Simulation summary

BaSrS2 (R-3m, No. 166) (temperature: 300, carriers: electrons, doping: 19) was studied in DFT-r2SCAN, where its electron DP constant equals 4.1 eV, its high-frequency dielectric constant used as input to AMSET equals 4.4, its static dielectric constant used in AMSET equals 11.8, its effective polar optical phonon energy ħω_po equals 33 meV and its longitudinal modulus used as AMSET input equals 87 GPa. MgZn5O6 (Cm, No. 8) (temperature: 300, bands: hse06, carriers: electrons, doping: 19) was studied in strained cells' levels (r²SCAN, without spin-orbit coupling), where its electron DP constant equals 3.5 eV. tetragonal inverse spinel Mg2SnO4 (temperature: 300, bands: hse06, carriers: electrons, doping: 19) was studied in strained cells' levels (r²SCAN, without spin-orbit coupling), where its electron DP constant equals 4.3 eV. LuAgCd2Se4 (P3m1) (temperature: 300, bands: hse06, carriers: electrons, doping: 19) was studied in strained cells' levels (r²SCAN, without spin-orbit coupling), where its electron DP constant equals 4.4 eV. Within strained cells' levels (r²SCAN, without spin-orbit coupling), LuYCBr2 (P3m1, No. 156) (temperature: 300, bands: hse06, carriers: electrons, doping: 19) is found to have an electron DP constant of 3.0 eV. Within strained cells' levels (r²SCAN, without spin-orbit coupling), Ba2AsI (R-3m, No. 166) is found to have an electron DP constant of 3.4 eV. Within strained cells' levels (r²SCAN, without spin-orbit coupling), sulvanite-type Cu3TaS4 (P-43m) (temperature: 300, bands: hse06, carriers: electrons, doping: 19) is found to have an electron DP constant of 2.7 eV.